Within DFT-r2SCAN, yttrium zinc sulfide (Y8Zn2S) (space group C2/m) is found to have an electron occupation of the 4d subshell per yttrium atom of 2.1, a centroid of the occupied Y 4d PDOS (EF = 0) of -1.19 eV, an electron occupation of the 3d subshell per zinc atom of 9.9, a centroid of the occupied Zn 3d PDOS (EF = 0) of -7.15 eV, an electron occupation of the 3p subshell per sulfur atom of 4.6 and a centroid of the occupied S 3p PDOS (EF = 0) of -4.99 eV.

the Hf-Ti-Al compound HfTi3Al3 (space group P63/m) was studied in DFT-r2SCAN (remark: metallic, and in good metals electrons carry most of the heat), where its B/G equals 1.73, its longitudinal wave velocity equals 6.13 km/s, its sound velocity vT (shear mode) equals 3.50 km/s, its average sound velocity equals 3.89 km/s, its θ_Debye equals 451 K and its minimum lattice thermal conductivity κ_min equals 1.1 W/m·K.

Within DFT-HSE06, C6H4BO2Cl (space group C2/c) is found to have a theoretical smallest direct band-gap energy Eg,dir of 4.54 eV and a theoretical E_gap with SO coupling of 4.51 eV.

the Ti-Pt-Ga compound Ti2Pt9Ga (space group P4/mmm) was studied in DFT-r2SCAN, where its interband ε2 at 0.5 eV equals 19, its interband ε2 at 0.75 eV equals 36, its interband ε2 at 1 eV equals 47, its interband ε2 at 1.25 eV equals 39, its interband ε2 at 1.5 eV equals 34 and its interband ε2 at 2 eV equals 40.

Within DFT-r2SCAN, RhPtGe2 (space group Pmn21) is found to have a compression modulus of 172 GPa.

Within DFT-r2SCAN, barium yttrium rhodium oxide (Ba2YRhO6) (space group Fm-3m) is found to have a formation energy of -2.57 eV per atom.

Within DFT-r2SCAN, the Ca-Au-Zn compound Ca3Au2Zn3 (space group Cmcm) is found to have a bare plasma frequency ωpl of 3.54 eV, a Fermi-surface rms average of vF of 4.32 ×10⁵ m/s, a ρλ of 18.8 ×10⁻¹⁶ Ω m², an ωp,min of 2.27 eV, a maximum plasma energy ħω_p of 4.19 eV and a product of bulk resistivity and mean free path (ρ0λ) along the optimal axis of 13.3 ×10⁻¹⁶ Ω m².

hafnium tantalum selenide (HfTaSe4) (space group C2/m) was studied in r²SCAN+rVV10, where its avg. Bader charge (Hf) equals 1.99 e, its avg. Bader charge (Ta) equals 1.79 e and its avg. Bader charge (Se) equals -0.95 e.

potassium calcium uranium bromide (KCaUBr6) (space group P-31c) was studied in r²SCAN+U, where its magnitude of the spin contribution to the uranium magnetic moment in the presence of SOC equals 2.68 μB and its total spin magnetization with SOC equals 2.90 μB per formula unit.

ordered PdSn0.5Ge0.5 (space group P21/c) was studied in DFT-r2SCAN, where its formation energy equals -0.46 eV per atom.

FeSb2O6 (space group P42/mnm) was studied in r²SCAN+U, where its average QTAIM atomic volume of Fe equals 9.1 Å³, its average QTAIM atomic volume of Sb equals 9.1 Å³ and its average QTAIM atomic volume of O equals 12.6 Å³.

Within r²SCAN+U+rVV10, manganese chloride (MnCl3) (space group C2/c) is found to have a mean atomic volume of 23.1 Å³/atom.